Simulation summary

When an In atom (bonded to 6 O; 2.73 Å from the defect) at interstitial H (charge -1; as a hydroxyl; nearest metals In at 2.6 Å, In at 2.7 Å, In at 2.8 Å, In at 2.9 Å and In at 2.9 Å) in a-In-Zn-O (cation ratio In:Zn = 5:1) is calculated with HSE06 on r2SCAN geometries (remark: such values missed their lab check, which had only other elements; a learned potential made the glass; it may ionize in a larger cell; metals trap two of the electrons, and in HSE06 such forms are almost never as stable as charge +1; includes a lasting rearrangement of the glass), the C_Q(¹¹⁵In) is -361 MHz.
When an In atom (bonded to 5 O; 3.38 Å from the defect) at interstitial H (charge +1; as a hydroxyl; nearest metals In at 2.5 Å, Zn at 2.5 Å, Zn at 2.7 Å, Zn at 2.7 Å and In at 2.7 Å) in amorphous InGaZnO4 (cooled at 270 K/ps) is calculated with HSE06 on r2SCAN geometries (remark: such values missed their lab check, which had only other elements; a learned potential made the glass), the C_Q(¹¹⁵In) is 391 MHz.
We ran r2SCAN meta-GGA on an In atom (bonded to 6 O; 3.24 Å from the defect) at interstitial H (charge +1; as a hydroxyl; nearest metals Zn at 2.5 Å, In at 2.5 Å, In at 2.6 Å, Ga at 2.7 Å and In at 3.1 Å) in amorphous multicomponent oxide with In, Ga and Zn cations in a mole ratio of 2:1:1 (remark: such values missed their lab check, which had only other elements; a learned potential made the glass; the sign means little, as η is near 1) and found that its C_Q(¹¹⁵In) is 106 MHz and its quadrupolar asymmetry is 0.98.
We ran LAK on r2SCAN geometries on an In atom (with a share of the trapped electrons; neighbours O at 2.24, 2.24, 2.26, 2.26 and 2.30 Å; nearest metal In at 3.07 Å; 1.87 Å from the defect) at an O vacancy (charge 0; the missing O was bonded to 3 In; nearest metals In at 1.3 Å, In at 1.9 Å, In at 2.6 Å, In at 3.6 Å and Zn at 3.8 Å) in amorphous In-Ga-Zn oxide (In:Ga:Zn = 3:1:2) (remark: such values missed their lab check, which had only other elements; a learned potential made the glass) and found that its C_Q(¹¹⁵In) is -133 MHz and its quadrupolar asymmetry is 0.23.
We ran r2SCAN meta-GGA on an In atom (bonded to 6 O; 3.43 Å from the defect) at an O vacancy (charge 0; the missing O was bonded to 2 In and 2 Zn; nearest metals Zn at 1.6 Å, In at 2.0 Å, Zn at 2.1 Å, In at 2.3 Å and Zn at 3.4 Å) in a-In-Zn-O (cation ratio In:Zn = 1:1) (remark: such values missed their lab check, which had only other elements; a learned potential made the glass; it may ionize in a larger cell) and found that its C_Q(¹¹⁵In) is 192 MHz and its quadrupolar asymmetry is 0.68.
When an In atom (bonded to 5 O; 3.55 Å from the defect) at an O vacancy holding two H (charge 0; as two H on metals; the missing O was bonded to 1 In, 1 Ga and 1 Zn; nearest metals Zn at 1.9 Å, Ga at 1.9 Å, In at 2.3 Å, Zn at 3.4 Å and Zn at 3.5 Å) in amorphous multicomponent oxide with In, Ga and Zn cations in a mole ratio of 5:1:6 is calculated with HSE06 on r2SCAN geometries (remark: such values missed their lab check, which had only other elements; a learned potential made the glass), the C_Q(¹¹⁵In) is 137 MHz.
We ran LAK on r2SCAN geometries on an In atom (bonded to 5 O; 3.62 Å from the defect) at an O vacancy holding one H (charge -1; as H on metal; the missing O was bonded to 3 In; nearest metals Ga at 1.6 Å, In at 2.1 Å, In at 2.1 Å, In at 2.2 Å and In at 3.9 Å) in amorphous multicomponent oxide with In, Ga and Zn cations in a mole ratio of 10:1:1 (remark: such values missed their lab check, which had only other elements; a learned potential made the glass; it may ionize in a larger cell; metals trap two of the electrons, and in HSE06 such forms are almost never as stable as charge +1) and found that its C_Q(¹¹⁵In) is 197 MHz.
When an In atom (bonded to 5 O at 2.06 to 2.23 Å) in amorphous In-Zn oxide (In:Zn = 2:1) (defect-free, quenched sample 2) is calculated with r2SCAN meta-GGA (remark: such values missed their lab check, which had only other elements; a learned potential made the glass), the C_Q(¹¹⁵In) is 227 MHz and the quadrupolar asymmetry is 0.80.
When an In atom (bonded to 6 O; 3.86 Å from the defect) at interstitial H (charge -1; as a hydroxyl; nearest metals In at 2.6 Å, In at 2.7 Å, In at 2.8 Å, In at 2.9 Å and In at 3.1 Å) in a-In-Ga-O (cation ratio In:Ga = 3:1) is calculated with LAK on r2SCAN geometries (remark: such values missed their lab check, which had only other elements; a learned potential made the glass; it may ionize in a larger cell; metals trap two of the electrons, and in HSE06 such forms are almost never as stable as charge +1), the C_Q(¹¹⁵In) is 214 MHz.
When an In atom (bonded to 6 O; 3.11 Å from the defect) at interstitial H (charge -1; as H on metal; nearest metals Ga at 1.5 Å, Ga at 2.5 Å, In at 2.6 Å, In at 3.0 Å and In at 3.1 Å) in amorphous multicomponent oxide with In, Ga and Zn cations in a mole ratio of 2:2:1 is calculated with HSE06 on r2SCAN geometries (remark: such values missed their lab check, which had only other elements; a learned potential made the glass; usually not the lowest form at this charge; includes a lasting rearrangement of the glass), the C_Q(¹¹⁵In) is -219 MHz.
We ran HSE06 on r2SCAN geometries on an In atom (bonded to 5 O at 2.06 to 2.22 Å) in a-In-Ga-O (cation ratio In:Ga = 2:1) (pristine, quenched model 2) (remark: such values missed their lab check, which had only other elements; a learned potential made the glass) and found that its C_Q(¹¹⁵In) is 213 MHz.
We ran r2SCAN meta-GGA on an In atom (with a share of the trapped electrons; neighbours O at 2.14, 2.16, 2.17 and 2.28 Å; nearest metal In at 2.95 Å; 1.53 Å from the defect) at an O vacancy holding one H (charge -1; as H on metal; the missing O was bonded to 2 In, 1 Ga and 1 Zn; nearest metals In at 1.5 Å, In at 1.8 Å, In at 2.6 Å, In at 2.8 Å and Ga at 3.4 Å) in amorphous multicomponent oxide with In, Ga and Zn cations in a mole ratio of 2:3:1 (remark: such values missed their lab check, which had only other elements; a learned potential made the glass; metals trap two of the electrons, and in HSE06 such forms are almost never as stable as charge +1) and found that its C_Q(¹¹⁵In) is -95 MHz and its quadrupolar asymmetry is 0.78.
When an In atom (with a share of the trapped electrons; neighbours O at 2.05, 2.16, 2.20, 2.31 and 2.42 Å; nearest metal Zn at 2.98 Å; 2.14 Å from the defect) at an O vacancy holding one H (charge -1; as H on metal; the missing O was bonded to 1 In, 1 Ga and 2 Zn; nearest metals In at 1.4 Å, In at 2.1 Å, In at 2.1 Å, Zn at 3.0 Å and Ga at 3.4 Å) in amorphous multicomponent oxide with In, Ga and Zn cations in a mole ratio of 4:2:3 is calculated with r2SCAN meta-GGA (remark: such values missed their lab check, which had only other elements; a learned potential made the glass; metals trap two of the electrons, and in HSE06 such forms are almost never as stable as charge +1), the C_Q(¹¹⁵In) is -213 MHz and the quadrupolar asymmetry is 0.36.
When an In atom (bonded to 4 O; to 5 O without the defect; 2.49 Å from the defect) at an O vacancy (charge +2; the missing O was bonded to 3 In and 1 Ga; nearest metals Ga at 1.6 Å, In at 2.1 Å, In at 2.5 Å, In at 2.8 Å and In at 3.3 Å) in amorphous multicomponent oxide with In, Ga and Zn cations in a mole ratio of 4:1:1 is calculated with r2SCAN meta-GGA (remark: such values missed their lab check, which had only other elements; a learned potential made the glass), the C_Q(¹¹⁵In) is 360 MHz and the quadrupolar asymmetry is 0.30.
When an In atom (bonded to 5 O at 2.09 to 2.20 Å) in amorphous multicomponent oxide with In, Ga and Zn cations in a mole ratio of 2:1:2 (pristine, quenched model 3) is calculated with HSE06 on r2SCAN geometries (remark: such values missed their lab check, which had only other elements; a learned potential made the glass), the C_Q(¹¹⁵In) is 129 MHz.
When an In atom (bonded to 6 O; 2.72 Å from the defect) at interstitial H (charge -1; as a hydroxyl; nearest metals In at 2.6 Å, In at 2.7 Å, In at 3.0 Å, In at 3.2 Å and In at 3.2 Å) in amorphous In$_2$O$_3$ is calculated with HSE06 on r2SCAN geometries (remark: such values missed their lab check, which had only other elements; a learned potential made the glass; it may ionize in a larger cell; metals trap two of the electrons, and in HSE06 such forms are almost never as stable as charge +1; includes a lasting rearrangement of the glass), the C_Q(¹¹⁵In) is 274 MHz.